DFT results

Calculations on SiH2Cl adsorbed on Ni/Si-terminated NiSi(111) precovered with 1.3 iPr-amd per nm² (1.54 nm² cell, iPr-amd: N,N'-diisopropylacetamidinate) with rev-vdW-DF2 (remark: this method missed its lab check on clean surfaces; the clean surface's cell may differ in width) yield a coverage-induced change in adsorption energy from the clean surface (positive if weaker) of 0.08 eV.
Calculations on a (0001) slab in vacuum with 7 cation layers cleaved from bulk wurtzite GaN (space group P6_3mc) (2×2 cell, 3 OH⁻ on the positive face and 3 H⁺ on the negative face, 1 Sc substituting Ga per 35 Å² cell, dopants in the outermost cation layer of the negative face) with LDA on r²SCAN+rVV10 geometries (remark: the same calculation in r2SCAN+rVV10 missed its lab check) yield a dopant segregation energy referenced to the mid-film site, negative when segregation is favored of 0.062 eV per Sc.
Calculations on a pair made of Sn-site In and Sn-site In (In_Sn–In_Sn) in rutile SnO₂ (P4₂/mnm, tetragonal) (charge 0, spin 1, about Cs symmetry, nucleus: In with 6 O at 2.07 to 2.30 Å, part of the defect, 2.25 Å from the atom with the most spin) with HSE06 hybrid DFT yield a C_Q(¹¹⁵In) of 214 MHz, an asymmetry of the EFG tensor of 0.14, a Voronoi spin population of the atom of -0.009 electrons, a s-orbital spin population in the atom's PAW sphere of -0.005 electrons, a PAW-sphere p spin population of the atom of -0.008 electrons and a d-projected spin magnetization within the atom's PAW sphere of -0.002 electrons.
Calculations on CH₃CH₂I(ads) → CH₃CHI(ads) + H(ads) on Ir(111) at a Cl precoverage of 7.8 nm⁻² (simulation cell of 1.03 nm² in the surface plane) with RPBE//rev-vdW-DF2 (remark: not checked against measurements; the search may have missed a lower arrangement of the layer) yield a reaction energy relative to isolated adsorbed species, without coadsorbate interactions of 1.32 eV.
With HSE06 ΔSCF on r²SCAN+rVV10 geometries, we obtain for a surface Ge atom (bonded to 3 Ge, and to S of the adsorbate; 0.7 Å below the adsorbate-free surface's top heavy atom) beside reacted SF4 (split into F2S (on Ge) and 2 × F (on Ge)) on bare Ge(100) in the p(2×2) buckled-dimer reconstruction (adsorbed at a surface density of 0.78 × 10¹⁴ per cm²) (remark: its lab check passed, but had no case like this; a 3p hole stands in for the 3d one; other products may be lower) a Ge 3d5/2 core-level binding energy (CLBE, from the surface's pre-adsorption vacuum level, aligned to one measured peak) of 34.56 eV and a ΔE_B(Ge 3d5/2) relative to the substrate line of 0.74 eV.
With RPBE-D3(0) on r²SCAN+rVV10 geometries, we obtain for one N2 molecule on free-standing monolayer h-BN with a divacancy (remark: r2SCAN+rVV10 missed its lab check on the few such cases measured; bonds of the sheet break open; one such state, which may not be the lowest) an E(chemisorbed) − E(free gas) of -4.26 eV.
With r²SCAN+rVV10//rev-vdW-DF2, we obtain for the reaction N2H4* → 2 NH2* on Mo(110) precovered with 1.1 PhMe per nm² (simulation cell of 1.75 nm² in the surface plane) (remark: not checked against measurements) a reaction energy relative to isolated adsorbed species, without coadsorbate interactions of -2.84 eV.
With BEEF-vdW on rescaled rev-vdW-DF2 geometries, we obtain for outward diffusion of N at the Si/Ti-terminated C54-TiSi2(131) surface (axes a < b < c, the most weakly bound atom of an adsorbed layer of 9.5 N atoms/nm² (7 per cell), with the others left on the surface, from its most stable site 2.15 to 4.3 Å deep to that up to 2.15 Å deep) (remark: not checked against measurements; the layer reconstructs the surface, and other reconstructions may be lower; not the effective barrier, as the route passes a lower minimum that would trap the atom) a transition-state energy relative to the initial state, excluding zero-point energy of 0.08 eV.